crystal, space group, method, "speed of sound (shear waves, polycrystal) [km/s]", θD from elastic constants [K]
ordered GaAs₀.₂₅P₀.₇₅, P-43m, PBE, 3.353, 397.3
Y2InN3, Pmmm, PBEsol, 4.028, 554.1
ZnCdHg₂S₄, P-42m, Stillinger-Weber (force field), 2.110, 244.9
HfZr7C2N6, Pm, PET-OMAD-S (machine-learned potential), 4.200, 606.7
ordered AlAs₀.₇₅P₀.₂₅, Pm-3m, PBEsol, 2.729, 351.1
TeSe₅, C2, PBE, 1.294, 138.2
YNbO₄, P2/c, PBEsol, 3.521, 511.9
YSc3Cu4, Im-3m, PET-OMAD-S (machine-learned potential), 2.592, 332.7
ordered NbW₀.₅Mo₀.₅, Cmmm, PBEsol, 2.747, 361.5
CdZn5Te2SSe3, Cm, PET-OMAD-S (machine-learned potential), 2.095, 240.1
ZrSn₃Si₄S₂O₁₄, Pm, MACE-MPA-0 (machine-learned potential), 2.892, 406.4
MgZnGe4O10, Amm2, r2SCAN, 3.804, 577.4
Cd₃PbS₂Se₂, I4/mmm, PBEsol, 2.122, 249.9
In5GaSb2As4, Pm, MACE-MPA-0 (machine-learned potential), 1.913, 203.5
ordered Si₀.₅Sn₀.₁₂₅Ge₀.₃₇₅, P-43m, PET-OMat-S (machine-learned potential), 3.393, 390.7
B₄SbAs₃, P-43m, AM05, 4.539, 607.0
In₂AlGaS₆, R3, PET-MAD-S 1.6+D3(BJ) (machine-learned potential), 2.743, 339.8
BaSnHfZrO₆, Fmm2, MACE-MPA-0+D3(BJ) (machine-learned potential), 3.005, 407.3
Ti₂MnB₆, R-3m, MACE-MPA-0 (machine-learned potential), 6.731, 1093
SnSiGe₂O₈, P-1, rigid-ion Morse (force field), 4.907, 761.9
Hf6ZrTiN8, Cm, SevenNet-l3i5 (machine-learned potential), 3.308, 486.1
HgZn₃Te₃Se, Cm, Stillinger-Weber (force field), 1.839, 201.8
SnPbSi₂Ge₄, I-4, PET-OMAD-S (machine-learned potential), 2.263, 256.7
HfSnGe₂O₈, P-1, SevenNet-l3i5 (machine-learned potential), 3.797, 563.4